r²SCAN+rVV10 gives tetragonal W4ZrO12(100) surface [I4/mmm, #139] a surface energy of 1.2 J m-2.
Boltzmann equation in PET-MAD, on a structure that the potential relaxed and DFT didn't predicts that orthorhombic Cu2BaTe2 [Pnma, #62] (temperature: 300) has a MLIP-BTE fraction of phonon thermal conductivity arising from intermode tunneling at 300 K of 26.86 %, a MLIP-BTE ratio of four-phonon to total scattering for heat-conducting modes at T = 300 K of 16.9 %, a κ-weighted median phonon MFP (MLIP, BTE, 300 K) of 9.0 nm, a lattice contribution to the a-axis thermal conductivity at 300 K (MLFF + BTE) of 0.64 W/(m K), a b-axis lattice thermal conductivity at 300 K (machine-learned interatomic potential, phonon BTE) of 0.80 W/(m K) and a lattice thermal conductivity κL in the c direction at 300 K from the phonon BTE with a machine learning interatomic potential of 0.52 W/(m K). As measured, it has a thermal conductivity of 0.9 W/(m K) (298 K) and a thermal conductivity of 2.3 W/(m K) (300 K, as-prepared, degenerate semiconductor, probably Cu-deficient).